Computed values

gaseous TaF3(OSiMe3), name: trifluoro(trimethylsiloxo)tantalum / ωB97M-V//ωB97X-D3(BJ) (remark: not checked against measurements) / adiabatic IE: 6.32 eV
gaseous Co(CO)(NCMe), name: (acetonitrile)(carbonyl)cobalt / ωB97M-V//ωB97X-D3(BJ) (remark: not checked against measurements) / adiabatic IE: 5.48 eV
gaseous NBr3, name: nitrogen tribromide / B2GP-PLYP-D3(BJ)//ωB97X-D3(BJ) (remark: not checked against measurements) / adiabatic IE: 9.02 eV / VEA: 1.68 eV / adiabatic EA: 2.46 eV / anion VDE: 3.43 eV
gaseous CCl3I, name: trichloroiodomethane / CCSD(T)//ωB97X-D3(BJ) (remark: not checked against measurements) / AIE (cation is a loosely bound fragment complex): 9.46 eV / VEA: 0.61 eV / adiabatic EA: 1.69 eV / anion VDE: 2.64 eV
gaseous Ti(tBu)Cl3, name: (tert-butyl)trichlorotitanium / B2GP-PLYP-D3(BJ)//ωB97X-D3(BJ) (remark: not checked against measurements; the ion is at best metastable) / adiabatic IE: 8.45 eV
gaseous BMeF, name: fluoro(methyl)boron / CCSD(T)//ωB97X-D3(BJ) / adiabatic IE: 6.92 eV
gaseous GeHBr, name: bromogermylene / CCSD(T)//ωB97X-D3(BJ) (remark: not checked against measurements) / adiabatic IE: 9.25 eV / VEA: 1.22 eV / adiabatic EA: 1.40 eV / anion VDE: 1.52 eV
gaseous TiFCl3, name: trichlorofluorotitanium / ωB97M-V//ωB97X-D3(BJ) (remark: not checked against measurements) / adiabatic IE: 11.45 eV / VEA: 2.24 eV / adiabatic EA: 2.91 eV / anion VDE: 3.45 eV
gaseous CH3CCl(CH2)CH3 / ωB97M-V//ωB97X-D3(BJ) (remark: not checked against measurements) / adiabatic ionization potential with rearrangement of the cation: 6.91 eV
gaseous OF, name: oxygen monofluoride / CCSD(T)//ωB97X-D3(BJ) / adiabatic IE: 12.69 eV / adiabatic EA: 2.24 eV
gaseous VO(OMe)3, name: trimethoxooxovanadium / B2GP-PLYP-D3(BJ)//ωB97X-D3(BJ) (remark: not checked against measurements) / adiabatic IE: 9.43 eV / VEA: -0.43 eV / adiabatic EA: 0.81 eV / anion VDE: 1.65 eV
gaseous HfCp, name: (cyclopentadienyl)hafnium / B2GP-PLYP-D3(BJ)//ωB97X-D3(BJ) (remark: not checked against measurements; spin-contaminated; a ground state's spin is unsure) / adiabatic IE: 5.93 eV
gaseous SF2, name: sulfur difluoride / ωB97M-V//ωB97X-D3(BJ) / adiabatic IE: 9.98 eV / adiabatic EA: 1.43 eV
gaseous B(NH2)3, name: triaminoborane / r2SCAN-D4//ωB97X-D3(BJ) (remark: not checked against measurements) / adiabatic IE: 8.57 eV
gaseous ZnEt(iBu), name: ethyl(isobutyl)zinc / PBE0-D3(BJ)//ωB97X-D3(BJ) (remark: not checked against measurements) / adiabatic IE: 7.79 eV
gaseous CH2ICH2 / ωB97M-V//ωB97X-D3(BJ) (remark: not checked against measurements) / adiabatic ionization potential with rearrangement of the cation: 7.31 eV
gaseous ReO, name: rhenium monoxide / B2GP-PLYP-D3(BJ)//ωB97X-D3(BJ) (remark: not checked against measurements; a ground state's spin is unsure; lacks the spin-orbit correction) / adiabatic IE: 8.66 eV / VEA: 1.45 eV / adiabatic EA: 1.59 eV
gaseous Mo(C2H4)(CO)3, name: tricarbonyl(ethylene)molybdenum / ωB97M-V//ωB97X-D3(BJ) (remark: not checked against measurements; far from the other functionals) / adiabatic IE: 7.25 eV
gaseous RhCl(NH2), name: amidochlororhodium / B2GP-PLYP-D3(BJ)//ωB97X-D3(BJ) (remark: not checked against measurements; a ground state's spin is unsure) / adiabatic IE: 8.84 eV / adiabatic EA: 2.41 eV
gaseous Zn(OEt), name: ethoxozinc / r2SCAN-D4//ωB97X-D3(BJ) (remark: not checked against measurements; the ion is at best metastable) / adiabatic IE: 8.23 eV
gaseous Rh(C2H4)(CO), name: carbonyl(ethylene)rhodium / PBE0-D3(BJ)//ωB97X-D3(BJ) (remark: not checked against measurements; a ground state's spin is unsure) / adiabatic IE: 7.30 eV
gaseous RuH, name: ruthenium monohydride / CCSD(T)//ωB97X-D3(BJ) (remark: not checked against measurements; a ground state's spin is unsure) / adiabatic IE: 8.15 eV
gaseous WF5(NHMe2), name: (dimethylamine)pentafluorotungsten / ωB97M-V//ωB97X-D3(BJ) (remark: not checked against measurements) / adiabatic IE: 7.99 eV
gaseous AlMeEt, name: ethyl(methyl)aluminium / CCSD(T)//ωB97X-D3(BJ) / adiabatic IE: 6.12 eV
gaseous Si(SiH3)Cl3, name: trichloro(silyl)silane / r2SCAN-D4//ωB97X-D3(BJ) / adiabatic IE: 9.48 eV
gaseous SeMe2, name: dimethylselenium / CCSD(T)//ωB97X-D3(BJ) (remark: not checked against measurements) / adiabatic IE: 8.31 eV
gaseous MgI2, name: magnesium diiodide / B2GP-PLYP-D3(BJ)//ωB97X-D3(BJ) (remark: not checked against measurements) / adiabatic IE: 9.54 eV / VEA: 0.51 eV / adiabatic EA: 1.26 eV / anion VDE: 1.95 eV
gaseous RuF5, name: ruthenium pentafluoride / ωB97M-V//ωB97X-D3(BJ) (remark: not checked against measurements) / adiabatic IE: 12.34 eV / VEA: 4.27 eV
gaseous CrO, name: chromium monoxide / r2SCAN-D4//ωB97X-D3(BJ) / adiabatic IE: 8.42 eV
gaseous CoF2(NH2), name: amidodifluorocobalt / r2SCAN-D4//ωB97X-D3(BJ) (remark: not checked against measurements; a ground state's spin is unsure) / adiabatic IE: 9.93 eV
gaseous GeHBr3, name: tribromogermane / B2GP-PLYP-D3(BJ)//ωB97X-D3(BJ) (remark: not checked against measurements) / adiabatic IE: 10.17 eV / VEA: 0.46 eV / adiabatic EA: 1.66 eV / anion VDE: 3.10 eV
gaseous PH2F, name: fluorophosphine / CCSD(T)//ωB97X-D3(BJ) (remark: not checked against measurements) / adiabatic IE: 9.97 eV